According to r2SCAN ΔSCF on r2SCAN+rVV10 geometries, a surface Zr atom (bonded to 3 O and 4 F; 2.3 Å below the surface's top heavy atom; one of 3 alike) of F-terminated m-ZrO₂(1̄11) (18.0 F nm⁻²) (remark: its lab check passed, but had no case like this; the surface is metastable, as it has a lower form; less sure for a transition metal in a compound) has a ΔBE(Zr 3d5/2) vs. the substrate peak of 0.88 eV, a Zr 3d5/2 initial-state shift vs. the substrate line of 0.53 eV and a final-state contribution to the Zr 3d5/2 core-level shift relative to the substrate peak of 0.35 eV. According to PBEsol ΔSCF on r2SCAN+rVV10 geometries, a Zr atom (bonded to 4 Cl, and to F of the surface) of intact adsorbed ZrCl4 on (101) face of alpha-cristobalite (SiO₂) bearing 4.9 fluorine atoms per square nanometer (coverage 0.61 per nm²) (remark: not checked against measurements; less sure for a transition metal in a compound) has a Zr 3d5/2 XPS peak shift in binding energy, referenced to Zr with 4 bonded Cl neighbours in ZrCl₄ vapour of -0.63 eV. At the r2SCAN ΔSCF on r2SCAN+rVV10 geometries level, a Zr atom (bonded to 4 Cl, and to 3 N of the surface) of intact adsorbed ZrCl4 on pristine (0001) facet of β-phase Si₃N₄ (coverage 0.67 per nm²) (remark: not checked against measurements; the surface is metastable, as it has a lower form; less sure, as electrons probably drifted into a level that the hole pulls down; less sure for a transition metal in a compound) shows a Zr 3d5/2 XPS peak shift in binding energy, referenced to Zr with 4 bonded Cl neighbours in ZrCl₄ vapour of -1.78 eV and a Zr 3d5/2 final-state shift (screening part only) vs. Zr bonded to 4 Cl in ZrCl₄(g) of -1.70 eV. At the r2SCAN ΔSCF on r2SCAN+rVV10 geometries level, a Zr atom (bonded to 4 Cl, and to 3 N of the surface) of intact adsorbed ZrCl4 on AlN(0001) surface with 3/4 of the topmost Al atoms terminated by NH₂ and the remaining 1/4 by NH₃ (coverage 1.00 per nm²) (remark: not checked against measurements; the slab has an unscreened polarization field; less sure for a transition metal in a compound) shows a Zr 3d5/2 XPS peak shift in binding energy, referenced to Zr with 4 bonded Cl neighbours in ZrCl₄ vapour of -3.90 eV, a Zr 3d5/2 binding-energy shift excluding final-state relaxation, relative to Zr coordinated to 4 Cl in gaseous ZrCl₄ of -2.54 eV and a Zr 3d5/2 final-state shift (screening part only) vs. Zr bonded to 4 Cl in ZrCl₄(g) of -1.36 eV. At the RPBE ΔSCF on r2SCAN+rVV10 geometries level, a Zr atom (bonded to 3 N and 5 C) of intact adsorbed ZrCp(NMe2)3 on clean Ru(0001) (coverage 0.99 per nm²) (remark: not checked against measurements; less sure for a transition metal in a compound) shows a core-level Zr 3d5/2 binding-energy shift (relative to Zr bonded to 3 N and 5 C in gaseous ZrCp(NMe2)3, after adding the adsorbate-free surface's work function) of -0.05 eV. According to r2SCAN ΔSCF on r2SCAN+rVV10 geometries, a Zr atom (in C8H25N4Zr; bonded to 4 N, and to 2 O of the surface) of reacted Zr(NMe2)4 (turned into C8H25N4Zr (with H from the slab, on Ga and O)) on amorphous InGaZnO₄ surface at a coverage of 6.9 OH per nm² (coverage 0.86 per nm²) (remark: not checked against measurements; one small patch, and a learned potential made the glass; the surface is metastable, as it has a lower form; other products may be lower; less sure for a transition metal in a compound) has a core-level Zr 3d5/2 binding-energy shift (relative to Zr bonded to 4 N in gaseous Zr(NMe2)4) of 0.36 eV, an initial-state part of the Zr 3d5/2 shift (relative to Zr bonded to 4 N in gaseous Zr(NMe2)4) of 1.20 eV and a final-state (screening) part of the Zr 3d5/2 shift (relative to Zr bonded to 4 N in gaseous Zr(NMe2)4) of -0.84 eV. At the HSE06 ΔSCF on r2SCAN+rVV10 geometries level, a Zr atom (bonded to 4 Cl, and to 2 O of the surface) of intact adsorbed ZrCl4 on amorphous HfO2 with 6.7 OH per nm² (coverage 0.84 per nm²) (remark: not checked against measurements; one small patch, and a learned potential made the glass; a bond of the surface opens; less sure for a transition metal in a compound) shows a Zr 3d5/2 XPS peak shift in binding energy, referenced to Zr with 4 bonded Cl neighbours in ZrCl₄ vapour of -2.55 eV. At the PBEsol ΔSCF on r2SCAN+rVV10 geometries level, a Zr atom (bonded to 2 Cl and 10 C) of gaseous dichlorobis(cyclopentadienyl)zirconium (ZrCp2Cl2) (isolated molecule) (remark: its lab check passed, but lacked some of these elements; less sure for a transition metal in a compound) shows a Zr 3d5/2 XPS peak shift in binding energy, referenced to Zr with 4 bonded Cl neighbours in ZrCl₄ vapour of -2.06 eV. According to r2SCAN ΔSCF on r2SCAN+rVV10 geometries, a Zr atom (bonded to 4 N) of gaseous tetrakis(ethylmethylamido)zirconium (Zr(NEtMe)4) (isolated molecule) (remark: its lab check passed, but lacked some of these elements; less sure for a transition metal in a compound) has a Zr 3d5/2 XPS peak shift in binding energy, referenced to Zr with 4 bonded Cl neighbours in ZrCl₄ vapour of -4.20 eV, a Zr 3d5/2 binding-energy shift excluding final-state relaxation, relative to Zr coordinated to 4 Cl in gaseous ZrCl₄ of -3.67 eV and a Zr 3d5/2 final-state shift (screening part only) vs. Zr bonded to 4 Cl in ZrCl₄(g) of -0.53 eV. According to PBEsol ΔSCF on r2SCAN+rVV10 geometries, a Zr atom (bonded to 4 N, and to 3 Co of the surface) of intact adsorbed Zr(NMe2)4 on (111)-oriented CoSi₂ with a bare surface ending in the atomic planes Si, Co, Si (coverage 0.91 per nm²) (remark: not checked against measurements; less sure for a transition metal in a compound) has a core-level Zr 3d5/2 binding-energy shift (relative to Zr bonded to 4 N in gaseous Zr(NMe2)4, after adding the adsorbate-free surface's work function) of 0.57 eV. At the HSE06 ΔSCF on r2SCAN+rVV10 geometries level, a Zr atom (bonded to 4 Cl, and to 2 N of the surface) of intact adsorbed ZrCl4 on Si(100)-2×1 surface saturated with H–Si–Si–NH₂ dimers, all oriented the same way within a row (coverage 0.85 per nm²) (remark: not checked against measurements; less sure, as electrons probably drifted into a level that the hole pulls down; less sure for a transition metal in a compound) shows a Zr 3d5/2 XPS peak shift in binding energy, referenced to Zr with 4 bonded Cl neighbours in ZrCl₄ vapour of -3.06 eV. According to r2SCAN ΔSCF on r2SCAN+rVV10 geometries, a Zr atom (bonded to 4 N, and to 3 Rh of the surface) of intact adsorbed Zr(NMe2)4 on clean Rh(111) (coverage 1.01 per nm²) (remark: not checked against measurements; less sure for a transition metal in a compound) has a core-level Zr 3d5/2 binding-energy shift (relative to Zr bonded to 4 N in gaseous Zr(NMe2)4, after adding the adsorbate-free surface's work function) of -0.06 eV, an initial-state part of the Zr 3d5/2 shift (relative to Zr bonded to 4 N in gaseous Zr(NMe2)4, after adding the adsorbate-free surface's work function) of 2.20 eV and a final-state (screening) part of the Zr 3d5/2 shift (relative to Zr bonded to 4 N in gaseous Zr(NMe2)4, after adding the adsorbate-free surface's work function) of -2.26 eV.